Calculated properties

O-deficient site (V_O) with 2 H added, close to the a-Al2O3/a-InGa3Zn2O8 interface, distance from interface 1 into the amorphous InGa3Zn2O8: 0.3 Å by r2SCAN (remark: one site in one model; shallow levels aren't counted; the passivant doesn't stay bonded at the defect; a nearby site is lower; a lower state of another sort isn't counted; includes a wider rearrangement of the stack; its depth differs with its charge) -> stable charge with the Fermi level at the VBM of amorphous InGa3Zn2O8 4 e, stable charge with the Fermi level at the CBM of amorphous InGa3Zn2O8 2 e
N_O with added H near the a-HfO2/a-InGa3Zn2O8 interface, distance from interface 1 into the amorphous InGa3Zn2O8: 6.4 Å by r2SCAN (remark: one site in one model; shallow levels aren't counted; the passivant doesn't stay bonded at the defect; includes a wider rearrangement of the stack; its depth differs with its charge) -> stable charge with the Fermi level at the VBM of amorphous InGa3Zn2O8 2 e, stable charge with the Fermi level at the CBM of amorphous InGa3Zn2O8 0.00 e